Compound; Symmetry; Case; Functional; Remark; Result
amorphous In-Ga oxide (In:Ga = 1:5); -; O atom (bonded to 1 In and 2 Ga at 1.88 to 2.13 Å), defect-free, quenched sample 4; r²SCAN with semicore states; "such values missed their lab check; a learned potential made the glass"; nuclear quadrupole coupling constant C_Q of ¹⁷O -4.16 MHz
zinc-blende AlAs; F-43m, cubic; vanadium substituting for aluminum, lowest formation energy configuration for each q; DFT (r2SCAN); not checked against measurements; "relaxation volume in charge state -1 with the Fermi level at the valence band maximum 4.9 Å^3; V_rel (q = -1, E_F = CBM) 8.1 Å^3; rate of change of the formation energy with equibiaxial tensile strain in (001), charge -1, Fermi level at the top of the valence band -24 meV/%; rate of change of the formation energy with uniaxial-stress tensile strain along [110], q = -1, Fermi energy at the valence band edge, lowest value over orientations -23 meV/%; maximum strain derivative of the defect formation energy over orientations, uniaxial tension along [110], charge state -1, Fermi level at the VBM -1 meV/%"
NH2/NH-terminated β-Si3N4(0001) (6.0 NH2 nm⁻², 6.0 NH nm⁻²); -; band of the N-H stretch of hydrogen-bonded NH bonded to two Si (one mode per cell) at the reacting site after the step N-HfCl(NH2)2* + NH3 → N-Hf(NH2)3* + HCl (earlier: HfCl4 binds at N-H and loses Cl as HCl, then NH3 replaces the grafted group's Cl with NH2, releasing HCl (twice)), cell area 1.5 nm²; r²SCAN+rVV10; the product may have lower forms; "d_avg of the bonds involved in the stretching mode 1.019 Å; interatomic force constant along the bond axis, from the Cartesian Hessian 38.5 eV/Å²; H···N H-bond distance 2.09 Å"
wurtzite GaN with Be on 25% of the cation sites and Ge on 25% of the cation sites; -; stress-free, one quasi-random Ga24Be12Ge12N48 cell, single domain; r²SCAN+rVV10; this method missed its lab check; "piezoelectric coefficient d33 1.6 pm/V; piezoelectric coefficient d31 -0.8 pm/V; piezoelectric coefficient d15 -1.7 pm/V; d33,f (clamped film, along c) 1.27 pm/V"
individual Ni adatom on top of the second pseudomorphic Ni layer on Co(0001); -; -; transition-state theory on r²SCAN+rVV10 with RPBE's prefactor; "not checked against measurements; the added element's arrangement is assumed"; "surface-diffusion hop rate per path, lowest-barrier direction, 25 °C 2.5e+10 s⁻¹; surface-diffusion hop rate per path, lowest-barrier direction, 100 °C 6.3e+10 s⁻¹"
amorphous indium zinc oxide with an atomic In:Zn ratio of 1:2; -; "O atom (bonded to 3 In and 1 Zn; 2.95 Å from the defect) at an O vacancy holding one H (charge -1; as H on metal; the missing O was bonded to 5 Zn; nearest metals Zn at 1.8 Å, Zn at 1.9 Å, Zn at 2.1 Å, Zn at 2.2 Å and Zn at 2.3 Å)"; LAK on r²SCAN geometries; "such values missed their lab check; a learned potential made the glass; it may ionize in a larger cell; metals trap two of the electrons, and in HSE06 such forms are almost never as stable as charge +1"; nuclear quadrupole coupling constant C_Q of ¹⁷O 2.44 MHz
amorphous oxide with a metal composition of In:Ga:Zn = 5:1:3; -; "O atom (bonded to 2 Ga and 2 Zn; 3.05 Å from the defect) at an O vacancy (charge 0; the missing O was bonded to 3 In and 1 Zn; nearest metals Zn at 1.7 Å, In at 2.0 Å, In at 2.2 Å, In at 2.8 Å and Zn at 3.0 Å)"; LAK on r²SCAN geometries; "such values missed their lab check; a learned potential made the glass; it may ionize in a larger cell"; nuclear quadrupole coupling constant C_Q of ¹⁷O 1.73 MHz
the reaction SiH3Cl* → SiH2Cl* + H* on Si-terminated tetragonal MoSi2(112) precovered with 2.4 (CH3)3CN per nm²; -; 1.65 nm² cell; harmonic transition-state theory on rev-vdW-DF2; this method missed its lab check on clean surfaces' barriers; "log10 of the rate constant of the forward reaction in s⁻¹ at 200 °C 5.0; log10 of the rate constant of the forward reaction in s⁻¹ at 300 °C 6.0; log10 of the rate constant of the forward reaction in s⁻¹ at 400 °C 6.7; log10 of the reverse rate coefficient in s⁻¹ per surface site at 300 °C, for unit coverages of the reacting species 0.2; log10 of the reactive uptake coefficient at 300 °C, excluding site blocking by the layer -6.4"
ClF3 on GaN(0001) with the top Ga atoms 75% OH- and 25% H2O-covered; -; molecularly adsorbed at 0.95 per nm²; HSE06-D3//r²SCAN+rVV10; "not checked against measurements; the slab has an unscreened polarization field; the surface is metastable, as it has a lower form; at best metastable, as a reacted form is lower in r2SCAN+rVV10"; energy of adsorption, negative when adsorption is favorable -0.71 eV
Ir transport along the (11-21)/[1-100] symmetric tilt grain boundary in hexagonal close-packed Ru; -; -; DFT-PBEsol; the same calculation in r2SCAN missed its lab check; "activation energy for diffusion along [1-100] (including any defect formation energy) 3.58 eV; activation energy for diffusion along [11-2-6] (including any defect formation energy) 3.59 eV; activation energy difference relative to bulk diffusion, along the easiest direction -2.12 eV; activation energy of the triple product sδD_gb minus that of bulk diffusion (easiest direction) -2.12 eV"
amorphous InGaZnO4 slab bearing 6.9 OH per square nanometer of surface; -; "band of the rock of SiH2 bonded to two O (mixed with the skeletal bend at SiH2 bonded to two O; one mode per cell) at the reacting site after the step O-SiH2(NEt2)* + H2O → O-SiH2(OH)* + HNEt2 (earlier: SiH2(NEt2)2 binds at O-H and loses NEt2 as HNEt2), cell area 1.2 nm²"; rev-vdW-DF2; "not checked against measurements; one small patch, and a learned potential made the glass; the product may have lower forms"; absolute IR intensity A per cell (E-field perpendicular to the surface) 39 km/mol
amorphous oxide with a metal composition of In:Ga:Zn = 3:2:1; -; "In atom (bonded to 5 O; 3.41 Å from the defect) at interstitial H (charge -1; as a hydroxyl; nearest metals Ga at 2.3 Å, Ga at 2.6 Å, Zn at 2.6 Å, Ga at 2.7 Å and In at 2.9 Å)"; LAK on r²SCAN geometries; "such values missed their lab check, which had only other elements; a learned potential made the glass; it may ionize in a larger cell; metals trap two of the electrons, and in HSE06 such forms are almost never as stable as charge +1"; QCC C_Q for In-115 203 MHz
amorphous oxide with a metal composition of In:Ga:Zn = 10:1:1; -; "O atom (bonded to 2 In and 1 Zn; 1.42 Å from the defect) at interstitial H (charge +1; as a hydroxyl; nearest metals In at 2.5 Å, In at 2.6 Å, In at 2.6 Å, In at 2.7 Å and In at 3.2 Å)"; DFT (r2SCAN); "such values missed their lab check; a learned potential made the glass"; "nuclear quadrupole coupling constant C_Q of ¹⁷O 5.45 MHz; electric field gradient asymmetry parameter 0.69"
amorphous Ta2O5 with 4.7 OH groups per square nanometer; -; "reaction O-Ti(OiPr)3* + H2O → O-Ti(OH)(OiPr)2* + iPrOH (co-reactant's ligand exchange; following O-H* + Ti(OiPr)4 → O-Ti(OiPr)3* + iPrOH; the grafted Ti is bonded to two O and one OH of the surface), 1.27 nm² surface cell"; ωB97M-V//r²SCAN+rVV10; "not checked against measurements; one patch of a glass that a learned potential made"; "binding energy before reaction (negative if bound) -0.73 eV; net reaction energy including product desorption, from separated reactants to separated products 1.14 eV; reaction energy ΔE, separated reactants → separated products, at the most favorable site found 0.15 eV; E_rxn with the gaseous product still adsorbed, relative to the separated reactants 0.25 eV; desorption energy of the gas-phase product 0.88 eV"
SrZrO3 (perovskite, 8 f.u.) with Bi-for-Sr substitution (×2) and Sr vacancy (×1); -; most stable of the arrangements considered, mechanically free, symmetry Pm; DD-PBE0 on r²SCAN+rVV10 geometries; not checked against measurements; calculated band gap 5.16 eV
InGaZnO4 in the R3m structure with 11.1% Sb occupancy of the Zn positions (dopant density 1.4×10²¹ cm⁻³); -; crystal with separate Ga and Zn layers, neutral dopants in a periodic supercell, undoped r2SCAN lattice parameters, C_s site symmetry, without SOC; LAK on r²SCAN geometries; "the same calculation in HSE06 missed its lab check; another form is close in energy, and other methods may prefer it"; calculated dopant-induced band-gap change ΔE_g between host-derived band edges 0.711 eV
polar dissociation of an isolated ZnCl(OAc) molecule to Zn(OAc)⁺ and Cl⁻ by electron impact; -; -; CCSD(T)//ωB97X-D3(BJ); not checked against measurements; E_th (thermochemical, 0 K) 8.91 eV
extra cobalt atom in compacted amorphous SiO2; -; charge state q = +1, electron chemical potential at midgap, average over the cells' most stable sites; HSE06 on r²SCAN geometries; "not checked against measurements; the glass is a bond-switching model"; incorporation energy relative to an isolated Co atom -1.93 eV
transfer of one hydrogen atom from CHCCHCC* to the surface, leaving CCCHCC*, on O-modified CoAl(110) (Al/Co-terminated, 4.4 preadsorbed O/nm²); -; surface cell area 0.91 nm²; r²SCAN+rVV10//rev-vdW-DF2; "the same calculation in rev-vdW-DF2 missed its lab check on clean surfaces' barriers; counts from the reactant's rearranged layer; the slab's lower magnetic state isn't used"; ΔE_TS relative to the clean surface (gas-phase reference for both) 0.02 eV
OH⁻-mediated Si–N bond breaking with N(CH3)4⁺ participation in the SiCN model compound Si(CH2SiH3)(OH)2-NHSiH3 in water; -; reactants plus 3 explicit H2O, preformed etchant complex conc. 1 M, associative mechanism; r²SCAN-D4/SMD//B3LYP-D4; "this method missed its lab check; the change with temperature is unreliable; ωB97M-V's Si-N barriers are far below those from measured etch rates"; per-bond log10 TST rate (rate in s⁻¹) for 1 M preassociated etchant at T = 80 °C 2.9
freestanding (011)-oriented Hf0.5Zr0.5O2 thin film 8 cation layers thick, cut from the ferroelectric orthorhombic Pca2_1 phase; -; polarization along c, Hf and Zr on alternating planes, (1×2) surface cell of 75 Å² with 3 OH⁻ bound to the positive side and 3 H⁺ to the negative side; r²SCAN+rVV10; "not checked against measurements; includes the effect of the field from its faces' net charge; it may have no barrier to the lower form; only metastable"; "slab energy in excess of the bulk crystal and free H2O at 0 K, divided by the total area of both surfaces 1.176 J/m2; energy with respect to the bulk monoclinic (P21/c) phase and isolated H2O at 0 K 382.7 meV per cation; ΔE above the lowest-energy configuration found for the same film 6 meV per cation"
glassy HfOF2; -; ligand transfer F* + SiHCl(CH3)2 → Cl* + SiHF(CH3)2, which hands Cl to a top Hf atom (originally bonded to 6 F), 1.39 nm² surface cell; HSE06-D3(BJ)//r²SCAN+rVV10; "r2SCAN+rVV10 missed its lab check on barriers; a higher saddle may lie on the way; a more strongly bound state lies off this path; one site of one small amorphous model; the barrier may be largely the molecule's release from another site"; highest overall barrier between any state and a later state, with the desorption step counted 1.06 eV
As dangling bond (backed by two Ga and one Al) with added NH2 near the interface of Al2O3 on As-terminated GaAs(001); -; within GaAs at 1.0 Å from interface 2, formed by Al2O3 and the lower GaAs(001) surface terminated by arsenic; DFT (r2SCAN); "one site in one model; the site was built around H, so may be tight; a lower structure may be missing; the passivant also bonds to other atoms; includes a wider rearrangement of the stack; not checked against measurements"; E_B vs. free NH2 radical, positive if bound, constant charge +1 0.37 eV
Cu(111) (clean surface); -; "surface Cu atom (bonded to 9 Cu, and to F of the adsorbate; level with the adsorbate-free surface's top heavy atom; one of 5 alike) beside intact adsorbed SnF4, adsorbed at a surface density of 1.14 × 10¹⁴ per cm²"; RPBE ΔSCF on r²SCAN+rVV10 geometries; "its lab check passed, but had no case like this; partly dissociated, with a bond stretched by over 18%"; "Cu 2p3/2 binding energy (referenced to the Fermi level, calibrated to one measured line) 932.40 eV; Cu 2p3/2 CLS relative to the substrate component -0.41 eV"